First-principles data

## amorphous InGaZnO4 of low density (5.53 g/cm³), O atom (bonded to 3 Ga; 2.42 Å from the defect) at an O vacancy holding two H (charge 0; as two H on metals; the missing O was bonded to 1 In, 1 Ga and 1 Zn; nearest metals Zn at 2.6 Å, In at 2.6 Å, Ga at 2.7 Å, Zn at 2.9 Å and Zn at 3.2 Å)
r²SCAN results
remark: such values missed their lab check; a learned potential made the glass; the sign means little, as η is near 1
oxygen-17 quadrupolar coupling C_Q: 4.58 MHz
quadrupolar asymmetry: 0.94